Sr₂PtAuGa₁₂ [I4/mmm, no. 139] (on the lattice of Sr2PtAuAl12) was studied in r2SCAN+SOC, where its theoretical energy band gap equals 0.00 eV.
ordered Ti₃Te₀.₅S₀.₅ [Amm2, no. 38] (Amm2 order with 0% unlike pairs) was studied in HISS+SOC, where its theoretical energy band gap equals 0.00 eV.